DFT results

## HgZn2SeTe2 (P3m1)
Stillinger-Weber (force field) results
remark: without LO-TO splitting
highest phonon wavenumber at q = 0 (without LO–TO splitting): 293 cm-1

## CuPt-ordered Ga0.5Al0.5As, -3% strain applied along the [0001] axis
HSE06@PBE results
calculated smallest direct gap: 1.267 eV

## AuNdOS (No. 129)
PBEsol results
formation energy: -1.8 eV per atom

## c-ZrO2
GW (G₀W₀@PBE) results
calculated band-gap energy: 4.8 eV
experimental value: band gap = 5.8 eV (cubic fluorite, indirect)

## NaCl-type LaAs, +1% strain applied along the [111] axis
revPBE+D3(BJ) results
remark: doubtful
electronic density of states near the Fermi level (within about 0.2 eV): 0.114 states/eV per atom

## Ir3Gd (No. 221)
PBEsol results
lattice parameter a: 4.019 Å
D_calc: 18.78 g cm⁻³
mean NN distance: 2.842 Å

## YAu2P2 (I4/mmm), on the lattice of YNi2P2
PBEsol results
electronic density of states near the Fermi level (within about 0.2 eV): 0.340 states/eV per atom

## rock-salt CdTe (Fm-3m)
PBE results
D_calc: 6.996 g cm⁻³
mean NN distance: 3.054 Å
lattice parameter a: 6.108 Å
average nearest-neighbor distance at the 6-coordinate Cd site: 3.054 Å
experimental value: CdTe (F-43m): density = 5.86 g/cm³ (300 K)

## Zr2LaNaO6 (No. 8)
PBE results
remark: doubtful
electron band mass: 0.73 m_0

## ordered Ta0.25Nb0.75P (No. 47)
MACE-MPA-0 (machine-learned potential) results
remark: without LO-TO splitting
highest phonon wavenumber at q = 0 (without LO–TO splitting): 335 cm-1

## Pd3Rb2Se4 (No. 70)
PBE results
electron band mass: 0.82 m_0

## AlB6N7 (No. 42), under 4 GPa pressure
GFN1-xTB (tight binding) results
calculated smallest direct gap: 3.381 eV